Computed values

| crystal | system | method | remark | result |
|---|---|---|---|---|
| clean W(110) | HfCl4 adsorbed on a full inhibitor layer of phenol (bound by phenol → C6H5O* + ½ H2; 2.7 per nm²), less one molecule per cell,, 10 Pa gas pressure, 1.48 nm² cell | transition-state theory on optB88-vdW//r2SCAN+rVV10 | not checked against measurements; with estimated vibrations | log10 of the equilibrium fractional coverage by the intact molecule, ignoring reactions (250 °C) 0.0 |
| bare TiN(100) slab | reaction Ru(tmm)(CO)3 → Ru(tmm)(CO)2* + CO* (Ru(tmm)(CO)3 = tricarbonyl(trimethylenemethane)ruthenium) at a full inhibitor layer of benzaldehyde (bound by benzaldehyde → benzaldehyde*; 2.2 per nm²), less one molecule per cell,, 10 Pa gas pressure, 1.78 nm² cell | transition-state theory on optB88-vdW//r2SCAN+rVV10 | not checked against measurements; a higher saddle may lie on the way; from a constrained structure, not a true saddle; with estimated vibrations | Arrhenius activation energy of the reaction from the adsorbed state (250 °C) 0.83 eV; log10 of the rate constant of the reaction from the adsorbed state in s⁻¹ (250 °C) 5.0; log10 of the reverse rate constant in s⁻¹ (250 °C) 6.0; log10 of the forward rate per site in s⁻¹, ignoring the reverse reaction (250 °C) 0.1 |
| clean Ru(0001) | reaction [C6H5S]* + Hf(NMe2)4 → NMe2* + [C6H5S]Hf(NMe2)3* (Hf(NMe2)4 = tetrakis(dimethylamido)hafnium) at a full inhibitor layer of benzenethiol (bound by PhSH → C6H5S* + ½ H2; 1.9 per nm²), lateral cell area: 1.57 nm² | optB88-vdW//r2SCAN+rVV10 | not checked against measurements | reaction energy (from the separated reactants to the adsorbed products) -0.16 eV |
| amorphous HfO2 with 6.7×10¹⁴ OH/cm² | tris(cyclopentadienyl)lanthanum adsorbed on a full inhibitor layer of butanethiol (bound by BuSH + OH* → C4H9S* + H2O; 3.3 per nm²), less one molecule per cell,, 10 Pa gas pressure, 1.19 nm² cell | transition-state theory on optB88-vdW//r2SCAN+rVV10 | not checked against measurements; one patch of a glass that a learned potential made; with estimated vibrations | log10 of the equilibrium fractional coverage by the intact molecule, ignoring reactions (250 °C) 0.0 |
| clean Co(0001) | reaction MoCl5 → MoCl4* + Cl* at a full inhibitor layer of ethanol (bound by EtOH → C2H5O* + ½ H2; 5.4 per nm²), 10 Pa gas pressure, 1.47 nm² cell | transition-state theory on optB88-vdW//r2SCAN+rVV10 | not checked against measurements; from a constrained structure, not a true saddle; the adsorbed precursor is ionized, so this holds only at about one per cell; the top may be a constrained point on the way into the layer; with estimated vibrations | log10 of the rate constant of the reaction from the adsorbed state in s⁻¹ (400 °C) 8.1 |
| amorphous Si3N4, surface groups: 4.3 NH2/nm² + 4.3 NH/nm² | reaction C11H19O2* + H2O → Hthd + OH* at a full inhibitor layer of 2,2,6,6-tetramethyl-3,5-heptanedione (enol) (bound by Hthd + NH2* → C11H19O2* + NH3; 1.7 per nm²), 10 Pa gas pressure, 1.16 nm² cell | transition-state theory on r2SCAN+rVV10 | this method missed its lab check on layers' densities and losses; its edge-sharing tetrahedra may be unusually reactive; one patch of a glass that a learned potential made; the slab has a lower form | log10 of the reaction probability per collision (250 °C) -10.2 |
| Cu2O(100) with 5.6 bridging OH per nm² (a model of copper's native oxide), carrying the product of O-H* + Mo(NtBu)2(NMe2)2 → O-Mo(NtBu)2(NMe2)* + HNMe2 | reaction Mo(NtBu)2(NMe2)* + H2 → MoH(NtBu)2* + HNMe2, 10 Pa gas pressure, 1.43 nm² cell | transition-state theory on HSE06-D3(BJ)//r2SCAN+rVV10 | not checked against measurements; a higher saddle may lie on the way; an approximate top, which may be no true saddle | Arrhenius activation energy of the reaction from the adsorbed state (250 °C) 0.93 eV; log10 of the rate constant of the reaction from the adsorbed state in s⁻¹ (250 °C) 1.5; log10 of the reverse rate constant in s⁻¹ (250 °C) 5.3; log10 of the reaction probability per collision (250 °C) -11.3 |
| Si(110) surface with each topmost Si atom capped by one hydrogen atom | MoOCl4 adsorbed, lateral cell area: 1.25 nm² | r2SCAN+rVV10 | not checked against measurements; an electron probably moves on adsorption | molecular adsorption energy (negative if bound) -0.63 eV |